Calculations on trigonal Pb$_{2}$Cd$_{4}$S$_{3}$Se$_{3}$ in #156 with DFT-r2SCAN yield an electron effective mass of 0.34 m_e.
With DFT-HSE06, we obtain for CuAu-ordered GaAlAs$_{2}$ in #115 a calculated band gap E$_{g}$ of 1.96 eV.
With DFT-PBE, we obtain for orthorhombic PbTlI$_{3}$ in #63 ([001]–[100] shear strain: +4.5%) an average electronic part of the relative permittivity of 6.190 and a zero-frequency electronic refractive index (directional average) of 2.488.
Calculations on rhombohedral BiCu$_{2}$InSb$_{2}$ in #160 with PET-OMat-S (machine-learned potential) yield a C$_{44}$ of 10.57 GPa.